Simulation summary

We ran DFT-LDA on SrCaAu2Pb2 [No. 164] (on the lattice of SrCaAu2Sn2) and found that its DOS within ~0.2 eV of EF is 0.330 states/eV per atom.
We ran HISS on MgBi2O4 [No. 12] (remark: doubtful) and found that its electron effective mass m* is 0.60 m₀.
When La8AsP3Sb4 [No. 139] is calculated with GGA-PBEsol (remark: without LO-TO splitting), the highest phonon wavenumber at q = 0 (without LO–TO splitting) is 206 cm^-1.
We ran r²SCAN on Ba2Bi2O5 [No. 46] (-3% biaxial strain in the (001) plane) and found that its computed E_gap is 1.70 eV.
We ran MS-PBEl on Rh7Ag [No. 225] and found that its mean atomic volume is 14.0 Å^3/atom.
When Fe3Al2Si [No. 164] (+2% biaxial strain in the (0001) plane) is calculated with r²SCAN (remark: doubtful), the DOS within ~0.2 eV of EF is 0.795 states/eV per atom, the near-EF spin polarization is -67.56 %, the maximum atom-resolved spin moment is 0.975 μB, the strain energy Es is 10.83 meV atom⁻¹ and the average in-plane stress (σxx + σyy)/2 (tensile > 0) is 7.407 GPa.
We ran HISS on TmCd3 [No. 221] and found that its computed E_gap is 0.00 eV.
We ran GGA-PBEsol on NaGaCl3Br [P1] and found that its mean atomic volume is 29.3 Å^3/atom.
When MnCoAl [No. 107] is calculated with r²SCAN (remark: doubtful: it relaxed to a cell whose proportions differ from the given one's by over 8%), the DOS within ~0.2 eV of EF is 0.180 states/eV per atom, the average vF is 8.680 10⁵ m/s, the near-EF spin polarization is 91.18 %, the maximum atom-resolved spin moment is 3.629 μB and the orbital part of the moment on the most strongly magnetic element is 0.016 μB.
When Cr3Rh4 [No. 139] is calculated with LAK (remark: doubtful: it includes the strain energy of another functional's geometry), the heat of formation is 0.30 eV/atom.
We ran HSE on Ca4Sb2S [No. 122] (+0.5% biaxial strain in the (001) plane) and found that its computed lowest direct band-gap energy E_dir is 1.774 eV, its strain energy Es is 0.389 meV atom⁻¹ and its average in-plane stress (σxx + σyy)/2 (tensile > 0) is 0.493 GPa.
We ran r²SCAN on PtCu [No. 5] (-1.2% biaxial strain in the (100) plane) and found that its longest Cu–neighbour distance in the first coordination sphere is 2.743 Å and its perpendicular strain ε⊥ along the (100) normal is 1.065 %.
We ran r²SCAN on LuCo3CuC [No. 191] (+0.8% uniaxial strain along [0001]) and found that its unit-cell edge length a is 4.935 Å, its c lattice constant is 6.669 Å, its ρ is 10.09 g/cm³, its average nearest-neighbor distance is 2.170 Å, its shortest center-to-vertex distance in the Lu coordination polyhedron is 2.789 Å and its longest Lu–neighbour distance in the first coordination sphere is 3.334 Å.
We ran HSE on WMoIr2Ru4 [No. 38] and found that its computed E_gap is 0.00 eV.
When hexagonal indium mononitride is calculated with GGA-PBEsol, the lowest Γ-point phonon frequency excluding acoustic modes (imaginary reported as negative) is 83.71 cm^-1.
We ran HSE on Fe3Mn2Pt4Ni3 [No. 10] (remark: not the ground state) and found that its computed E_gap is 0.00 eV.